Calculations on Mo₂CCl₂ (P3̄m1, no. 164) with r2SCAN+D4 yield a density-of-states mass of the electrons of 5.89 mₑ, an electrons' least distance to the next band, among the states near their edge of 0.27 eV, an electron mass in the lightest direction of 1.29 mₑ, an electron mass in the heaviest direction of 1.73 mₑ, an electrons' distance to the next band at their edge of 0.43 eV and a density-of-states mass of the holes of 3.49 mₑ. With r2SCAN+rVV10, we obtain for CsCaBr₃ (P6₃/mmc, no. 194) a net moment of 0.0 μB/atom. Calculations on BiB3S6 (P21/c) with r2SCAN+rVV10 yield a lowest optical vibration at Γ of 19 cm⁻¹ and a highest vibration at Γ, with the longitudinal shift of 986 cm⁻¹. Calculations on Pb₆O(BO₃)₃F (Pbcm, no. 57) with r2SCAN yield a static permittivity of 17. Calculations on GeOsS (Pmn2₁, no. 31) with r2SCAN yield a density of 10.16 g/cm³, an energy above competing phases of -34 meV/atom and a cohesive energy of 5.30 eV/atom. Calculations on Pd6Ga2C (Fm-3m) with PBEsol yield a density of 10.53 g/cm³ and a states at Fermi level of 0.61 per eV per atom. Calculations on ThS (P6₃/mmc, no. 194) with PBEsol yield a density of 9.60 g/cm³ and a states at Fermi level of 0.76 per eV per atom. Experimentally, ThS (cubic, Fm-3m) has a density of 9.56 g/cm³. Calculations on GeTeS (I2₁2₁2₁, no. 24) with r2SCAN+rVV10 yield a calculated least direct gap of 0.77 eV.